Simulation summary

compound & space group & theory & V/N [Å³/atom] \\
\hline
Sn8Li6SbBr24 & C2/c & HSEsol & 31.7 \\
Ru11ReO47Br & P1 & optB86b-vdW & 16.1 \\